Computed values

## AlB2-type CaGa2, (11-20) surface plane, film thickness 6.5 Å
DFT-PBEsol results
WF: 3.94 eV

## Ti2SiGe, (010) film, about 7 Å thick (on the ordered crystal's own axes), with Pd for the outermost Ge
DFT-r2SCAN results
WF: 4.03 eV

## rock-salt NbC, (001) surface plane, film thickness 11.2 Å
DFT-r2SCAN results
WF: 3.65 eV
lab value: NbC (Fm-3m): work function 4.02 eV (298 K)

## YCI (space group C2/m), 2D form, 2-layer slab
DFT-PBE results
WF: 4.35 eV

## Co2PBr (space group P-6m2), (11-20) surface, 4.8 Å film
DFT-PBEsol results
WF: 5.23 eV

## MnP-type VAs (space group Pnma), (100) surface, 11.7 Å film
DFT-PBEsol results
WF: 4.83 eV

## lautite (CuAsS) (space group Pnma), (010) surface plane, film thickness 7.5 Å
WC results
WF: 5.05 eV

## ZrPtSi2 (zirconium platinum silicide) (space group Pmn21), (100) surface plane, film thickness 6.1 Å
DFT-PBEsol results
WF: 4.35 eV

## Cu-Zn compound Cu4Zn (space group I4/m), (110) surface plane, film thickness 12.3 Å
r²SCAN+D4 results
WF: 4.28 eV

## PdNiSi2 (palladium nickel silicide) (space group Pmn21), (100) surface plane, film thickness 6.8 Å
DFT-PBE results
WF: 4.51 eV

## TiTaSi4 (space group Amm2), (010) surface, 3.5 Å film
DFT-PBEsol results
WF: 4.71 eV

## MgCuAl2 (space group Cmcm), (001) surface, 7.0 Å film
DFT-PBE results
WF: 3.98 eV

## Na-Y-Bi compound NaYBi (space group I4/mmm), (001) surface plane, film thickness 8.3 Å
DFT-PBE results
WF: 3.10 eV

## Fe-Mn compound FeMn (space group P4/mmm), (101) surface plane, film thickness 15.8 Å
DFT (LDA) results
remark: doubtful
WF: 5.35 eV

## NbSSe (space group P63mc), 2D form, 1 layer thick
DFT-r2SCAN results
remark: doubtful
WF: 5.77 eV

## Ni-Ag-Cu compound NiAgCu2 (space group P-3m1), (10-10) surface plane, film thickness 4.6 Å
DFT (LDA) results
WF: 5.18 eV

## Au-Cu-Sn compound AuCuSn2 (space group Imm2), (010) surface plane, film thickness 10.7 Å
DFT-PBE results
WF: 4.42 eV

## CaLaCd2 (space group Fm-3m), (110) surface, 8.1 Å film
DFT-r2SCAN results
WF: 3.27 eV

## LaGeSn (space group I-4m2), (100) surface plane, film thickness 8.7 Å
DFT-PBE results
WF: 3.07 eV

## CaZrGa2Pb2 (space group Amm2), (010) surface, 6.5 Å film
DFT (LDA) results
WF: 3.80 eV

## Hg-In compound Hg2In (space group I4/mmm), (100) surface plane, film thickness 9.2 Å
DFT-PBEsol results
WF: 4.22 eV

## marcasite FeTe2, (010) surface plane, film thickness 15.4 Å
DFT-PBE results
remark: doubtful
WF: 4.73 eV

## NbS2 (niobium sulfide) (space group P63/mmc), 2D form, 1 layer thick
DFT (LDA) results
WF: 6.30 eV

## fcc Au, (110) surface plane, film thickness 17.2 Å
DFT-r2SCAN results
WF: 5.01 eV
lab value: work function 5.2 eV (fcc, single crystal, (110) face)